Computed values

[PET-OMAD-S (machine-learned potential)] trigonal ScAl₂Si₂ (space group #164), (112̄0) surface, thickness t = 10.3 Å: specific surface energy = 1.2 J/m²
[HISS+SOC] trigonal LaYCu₂O₄ (space group #164), (112̄0) surface, thickness t = 5.5 Å (remark: doubtful: it includes the strain energy of another functional's geometry): specific surface energy = 1.0 J/m²
[HSE12+SOC] orthorhombic Pb₃CdS₄ (space group #44), (100) surface, thickness t = 6.1 Å (remark: doubtful: it includes the strain energy of another functional's geometry): specific surface energy = 0.5 J/m²
[PET-OMat-S (machine-learned potential)] tetragonal Ti₄Ru₅Ga (space group #123), (110) surface, thickness t = 4.3 Å: specific surface energy = 2.2 J/m²
[r2SCAN meta-GGA] orthorhombic In₂GaAs₃ (space group #20), (110) surface, thickness t = 5.7 Å (remark: doubtful: it includes the strain energy of another functional's geometry): specific surface energy = 0.8 J/m²
[GGA-PBEsol] 2H delafossite copper(I) aluminate, (101̄0) surface, thickness t = 4.9 Å: specific surface energy = 1.0 J/m²
[r2SCAN meta-GGA] CoPt2Ni (space group P4/mmm), (110) surface, 7.5 Å film: specific surface energy = 2.2 J/m²
[r²SCAN+rVV10] tetragonal NiZrGeAs (space group #129), (100) surface, thickness t = 3.7 Å: specific surface energy = 1.6 J/m²
[MACE-MPA-0 (machine-learned potential)] monoclinic HfNb₂Mo₈ (space group #12), (001) surface, thickness t = 6.9 Å: specific surface energy = 2.8 J/m²
[MACE-MPA-0 (machine-learned potential)] Sc5PtNi4 (space group P4/mmm), (101) surface, 9.3 Å film: specific surface energy = 1.6 J/m²
[BLYP] Ca3TaN3 (space group Cmcm), (001) surface, 5.1 Å film (remark: doubtful: it includes the strain energy of another functional's geometry): specific surface energy = 0.7 J/m²
[PET-OMat-S (machine-learned potential)] tetragonal Hf₂Au₃ (space group #139), (110) surface, thickness t = 4.9 Å: specific surface energy = 1.2 J/m²
[GGA-PBEsol] monoclinic Sr₄Cu₂Al₃ (space group #12), (110) surface, thickness t = 15.5 Å: specific surface energy = 0.8 J/m²
[GGA-PBEsol] tetragonal ordered Li₂S₀.₅Se₀.₅ (space group #123), (101) surface, thickness t = 10.0 Å: specific surface energy = 0.3 J/m²
[SG4] hexagonal YCuIn (space group #189), (101̄0) surface, thickness t = 6.4 Å (remark: doubtful: it includes the strain energy of another functional's geometry): specific surface energy = 1.5 J/m²
[TM] orthorhombic iron pernitride (space group #58), (010) surface, thickness t = 4.6 Å (remark: doubtful: it includes the strain energy of another functional's geometry): specific surface energy = 1.6 J/m²
[r²SCAN+D3(BJ)-ATM] alpha-dirubidium telluride, (010) surface, thickness t = 8.2 Å: specific surface energy = 0.3 J/m²
[r2SCAN meta-GGA] tetragonal Hg₂ZnSTe₂ (space group #119), (100) surface, thickness t = 8.7 Å: specific surface energy = 0.2 J/m²
[r²SCAN+D3(BJ)+SOC] hexagonal SrIn₂N₂ (space group #194), (112̄0) surface, thickness t = 3.5 Å: specific surface energy = 1.0 J/m²
[r2SCAN meta-GGA] hexagonal dimagnesium germanide (space group #189), (101̄0) surface, thickness t = 18.5 Å: specific surface energy = 0.9 J/m²
[GGA-PBEsol] orthorhombic NbFeGe (space group #62), (100) surface, thickness t = 12.5 Å: specific surface energy = 2.8 J/m²
[r2SCAN meta-GGA] cubic TaW₂Mo (space group #216), (110) surface, thickness t = 4.5 Å: specific surface energy = 3.2 J/m²
[vdW-DF3-opt1] tetragonal TaMo₂ (space group #123), (110) surface, thickness t = 9.0 Å (remark: doubtful: it includes the strain energy of another functional's geometry): specific surface energy = 3.1 J/m²
[DFT-LDA] rhombohedral NiAl₆ (space group #148), (101̄0) surface, thickness t = 10.5 Å (remark: doubtful: it includes the strain energy of another functional's geometry): specific surface energy = 1.1 J/m²
[r²SCAN+SOC] La3RhPt2In3 (space group P-62m), (10-10) surface, 19.9 Å film (remark: doubtful: it includes the strain energy of another functional's geometry): specific surface energy = 1.2 J/m²
[PET-OMAD-S (machine-learned potential)] ScRhCu2 (space group I4/mmm), (100) surface, 7.3 Å film: specific surface energy = 1.9 J/m²
[GGA-PBEsol] hexagonal CaZnGe (space group #194), (112̄0) surface, thickness t = 8.5 Å: specific surface energy = 1.1 J/m²
[HSE12s] orthorhombic Cu₅Zn₆ (space group #71), (010) surface, thickness t = 9.4 Å (remark: doubtful: it includes the strain energy of another functional's geometry): specific surface energy = 1.2 J/m²
[rev-vdW-DF2] TiZnGa (space group P-6m2), (11-20) surface, 16.7 Å film (remark: doubtful: it includes the strain energy of another functional's geometry): specific surface energy = 1.5 J/m²
[GAM] PdNi2Sn4 (space group R-3m), (0001) surface, 8.9 Å film (remark: doubtful: it includes the strain energy of another functional's geometry): specific surface energy = 0.7 J/m²
[MACE-MPA-0 (machine-learned potential)] tetragonal Zr₂TiNi (space group #99), (110) surface, thickness t = 8.7 Å: specific surface energy = 1.5 J/m²
[PET-OMat-S (machine-learned potential)] orthorhombic VGaO₃ (space group #63), (010) surface, thickness t = 12.1 Å (remark: not the ground state): specific surface energy = 0.8 J/m²